Simulation summary

r²SCAN run on Cu3Au8Zn2 (Cmmm, orthorhombic) finished: average interband contribution to Im(ε) in the 800–2500 nm range = 40